Computed values

monoclinic HfO2 in P21/c, Os on Hf's site, charge +1, spin 3/2, about C1 symmetry, nucleus: Hf with 7 O at 2.04 to 2.21 Å, 3.19 Å from the atom with the most spin by HSE06 -> integrated spin magnetization in the atom's Voronoi volume 0.003 electrons, site-projected net spin of s character (PAW sphere) 0.001 electrons, p-orbital spin population in the atom's PAW sphere 0.001 electrons
α-quartz SiO2(0001) with 9.7 geminal silanols per nm², one impact of a neutral 50 eV Ar atom, incident along the normal, aimed at a point 0.1 Å from the highest Si atom, on a line that passes 1.36 Å from O at the top and 1.42 Å from O 0.2 Å below the top, slab at 0 K, at the moment of the greatest force on the projectile by PBEsol on r²SCAN geometries (remark: not checked against measurements; one trajectory, not a mean) -> potential energy referenced to the undisturbed surface and a distant projectile 22.05 eV